DFT results

derived from G0W0 from r2SCAN run on Zn2SnGeAs4 (I-4, #82), start: r²SCAN finished: theoretical mismatch between the G0W0 gap and 0.8 eV = 0.02 eV
derived from G0W0 from r2SCAN run on hexagonal GST-225 (P-3m1, #164), start: r²SCAN finished: theoretical mismatch between the G0W0 gap and 0.8 eV = 0.19 eV